Calculated properties

ScMoRu2 (Fm-3m), (110) surface by r2SCAN+rVV10 -> work function 4.37 eV
TiW₄As₄ (I4/m), (110) surface plane by r²SCAN -> work function 4.24 eV
Y₂Co (I4/mcm), (211) surface plane, spin-unpolarized by PBE -> work function 2.88 eV
Ca₃Si₄ (Immm), (101) surface plane by r²SCAN -> work function 3.43 eV